First-principles data

Formula; System; Method; Remark; E_vac − E_CBM [eV]
Pt2S3Se; sheet; r2SCAN+D3(BJ); doubtful; 4.76